Simulation summary

harmonic transition-state theory on rev-vdW-DF2 predicts that the reaction Ir(acac)(CO)2* → Ir(CH3C(O)CHC(CH2)O)(CO)2* + H* on Ir(100) (acac: acetylacetonate) (remark: this method missed its lab check on barriers; it probably has a faster way to split) has a log10 of the forward rate constant in s⁻¹ (200 °C) of 7.6, a log10 of the forward rate constant in s⁻¹ (300 °C) of 8.5, a log10 of the forward rate constant in s⁻¹ (400 °C) of 9.1, a log10 of the backward rate constant in s⁻¹ (300 °C, per site at unit coverages) of 0.3 and a log10 of the reaction probability per collision from the gas (300 °C) of 0.0.
harmonic transition-state theory on RPBE//rev-vdW-DF2 predicts that CHCCHCO* → CHCCH* + CO* on Rh(100) has a log10 of the forward rate constant in s⁻¹ (200 °C) of 6.6, a log10 of the forward rate constant in s⁻¹ (300 °C) of 7.7, a log10 of the forward rate constant in s⁻¹ (400 °C) of 8.5, a log10 of the backward rate constant in s⁻¹ (300 °C, per site at unit coverages) of 0.4 and a log10 of the reaction probability per collision from the gas (300 °C) of 0.0.